Crystal; Case; Theory; Remark; Surface formation energy (mean of both faces) [J m⁻²]; Relative energy with the bulk monoclinic (P21/c) phase set to zero [meV per cation]; abs(E_vac(top face) − E_vac(bottom face)) [eV]
a free-standing (100) film of 6 cation layers cut from monoclinic (P21/c) HfO2; bare; r2SCAN+rVV10; not checked against measurements; 2.20; 623.1; 0.00